Formula, Space group, Case, Functional, Remark, Result
"Ne–Os pair (neutral atoms, isolated)", -, "most stable electronic state found, E = 0 for the dissociated atoms", scalar-relativistic ωB97M-V, not checked against measurements, interaction energy (0.6 Å apart) 605.9 eV; interaction energy (0.7 Å apart) 343.5 eV; interaction energy (0.8 Å apart) 205.6 eV
zinc-blende BP, F-43m, "As on B's site, charge +2, no free-carrier scattering", PBEsol (partly with r²SCAN force constants) + T-matrix and Boltzmann transport, "the same calculation in r2SCAN missed its lab check on dopants that give free carriers; from a small supercell, whose images affect the defect strongly", lattice thermal conductivity at 300 K (1e17 defects/cm³) 491 W/(m K); lattice thermal conductivity at 300 K (1e18 defects/cm³) 458 W/(m K); lattice thermal conductivity at 300 K (1e19 defects/cm³) 341 W/(m K); lattice thermal conductivity at 300 K (1e20 defects/cm³) 170 W/(m K); lattice thermal conductivity at 300 K (1e21 defects/cm³) 57.8 W/(m K)